[HISS] trigonal TiCoGe (P31m): density of states within about 0.4 eV of the Fermi level = 0.270 states/eV per atom, spin polarisation near the Fermi level = 32.01 %, largest spin moment on one atom = 1.662 μB
[PBEsol] cubic Nb3In (Pm-3n), Cu replacing Nb, 1/24 substitution: density of states within about 0.4 eV of the Fermi level = 1.095 states/eV per atom
[HSEsol] monoclinic ordered Sn0.4375Si0.0625Ge0.5 (Cm), neutral vacant Ge site (site 8 of 8), cell size N_atoms = 48 (remark: doubtful: a label or description may not fit the structure that was computed): density of states within about 0.4 eV of the Fermi level = 0.131 states/eV per atom
[vdW-DF] monoclinic W3Si5C8 (Cm), neutral Si on the C site (site 4 of 8), cell size N_atoms = 32: density of states within about 0.4 eV of the Fermi level = 0.226 states/eV per atom
[HSE06] monoclinic CuMnSeTe (Cm), neutral vacant Mn site, cell size N_atoms = 32: density of states within about 0.4 eV of the Fermi level = 0.418 states/eV per atom, spin polarisation near the Fermi level = 8.17 %, net spin moment of the cell = 4.493 μB, largest spin moment on one atom = 4.391 μB
[HSE06] triclinic Y6BiAs2S3 (P-1), neutral vacant S site (site 1 of 2), cell size N_atoms = 36: density of states within about 0.4 eV of the Fermi level = 0.299 states/eV per atom
[HSE06] hexagonal BaZnGa (P6_3/mmc), neutral vacant Ga site, cell size N_atoms = 24: density of states within about 0.4 eV of the Fermi level = 0.627 states/eV per atom
[PBEsol] D022 vanadium trialuminide, Y replacing vanadium, 1/9 substitution: density of states within about 0.4 eV of the Fermi level = 0.342 states/eV per atom
[r²SCAN+rVV10] monoclinic Ni3GeSi2 (P2_1/m), neutral vacant Ge site, cell size N_atoms = 24: density of states within about 0.4 eV of the Fermi level = 0.254 states/eV per atom
[PBEsol] tetragonal Sc2MnPd9 (P4/mmm): density of states within about 0.4 eV of the Fermi level = 0.765 states/eV per atom, spin polarisation near the Fermi level = 6.19 %, largest spin moment on one atom = 3.871 μB
[r²SCAN+D3(BJ)-ATM] Ca3Ga5 (P21/m), neutral H interstitial, 32-atom cell: density of states within about 0.4 eV of the Fermi level = 0.286 states/eV per atom
[PBEsol+SOC] hexagonal Ni7Ge (P-6m2): density of states within about 0.4 eV of the Fermi level = 1.431 states/eV per atom, largest spin moment on one atom = 0.532 μB, largest orbital moment on one atom, in size = 0.057 μB
[r²SCAN] tetragonal MoCuAl4 (P4/mmm), Mn replacing Cu, 1/4 substitution: density of states within about 0.4 eV of the Fermi level = 0.498 states/eV per atom, spin polarisation near the Fermi level = -6.18 %, net spin moment of the cell = 4.894 μB, largest spin moment on one atom = 3.229 μB
[HSE06] tetragonal Au2Cu2Sn (I4mm), Pt replacing Au (10-fold site), 1/10 substitution: density of states within about 0.4 eV of the Fermi level = 0.253 states/eV per atom
[SCAN+rVV10] tetragonal Ta2TiC2Si (I4mm), neutral vacant Si site, cell size N_atoms = 30: density of states within about 0.4 eV of the Fermi level = 0.372 states/eV per atom
[HSE06] monoclinic Ru2NiAgAl6 (C2), Si replacing Al (site 4 of 6), 1/18 substitution: density of states within about 0.4 eV of the Fermi level = 0.155 states/eV per atom
[r²SCAN+D3(BJ)] monoclinic TiSbTe (C2/m), neutral Ti on the Te site, cell size N_atoms = 30 (remark: doubtful: the average over energy may be far from the value at the Fermi level itself, and can even change the other way): density of states within about 0.4 eV of the Fermi level = 0.429 states/eV per atom
[PBEsol] trigonal Ru5Rh3Co4 (P3m1), Cu replacing Co (next to 6 Co, 3 Rh and 3 Ru), Cu doping level: 6.25%: density of states within about 0.4 eV of the Fermi level = 1.088 states/eV per atom, spin polarisation near the Fermi level = -11.06 %, net spin moment of the cell = 21.85 μB, largest spin moment on one atom = 1.710 μB
[PBEsol] monoclinic ordered YHf0.5Zr0.5N2 (P2/m) (remark: doubtful): density of states within about 0.4 eV of the Fermi level = 0.263 states/eV per atom
[r²SCAN+rVV10] tetragonal CoNi3Cu4 (P4mm), neutral Ni on the Co site, cell size N_atoms = 32: density of states within about 0.4 eV of the Fermi level = 0.690 states/eV per atom, spin polarisation near the Fermi level = -55.31 %, net spin moment of the cell = 13.48 μB, largest spin moment on one atom = 2.017 μB
[rVV10] rhombohedral Ge3Te4 (R-3m), Sn replacing Ge (site 1 of 2), 1/12 substitution: density of states within about 0.4 eV of the Fermi level = 0.606 states/eV per atom
[SOGGA11] C15 YCo2: density of states within about 0.4 eV of the Fermi level = 1.366 states/eV per atom, spin polarisation near the Fermi level = -49.75 %, largest spin moment on one atom = 1.082 μB
[mBEEF] trigonal HfNbPtS6 (P3m1), neutral interstitial Li, cell size N_atoms = 36: density of states within about 0.4 eV of the Fermi level = 0.269 states/eV per atom
[HISS] Pd13Al9 (P-3m1): density of states within about 0.4 eV of the Fermi level = 0.216 states/eV per atom